DFT results

Compound & Space group & System & Method & Remark & ZPL for capture of a valence-band hole (initial charge state +4) [eV] & E$_{rel}$ (h⁺ capture at q = +4) [eV] & Average phonon energy for hole capture in charge state +4 [meV] & Lower bound on the Huang–Rhys factor S for hole capture in charge state +4 & Classical barrier for nonradiative hole capture in charge state +4 [eV] & Emission maximum assuming radiative hole capture by a center of charge +4 [eV] \\
\hline
cubic scandium oxide & Ia$\bar{3}$, cubic & B$_{\mathrm{O}}$ & hybrid DFT (HSE06) & an unsure finite-size correction; a charge may not be stable & 2.96 & 1.11 & 59 & 18.8 & 0.76 & 1.84 \\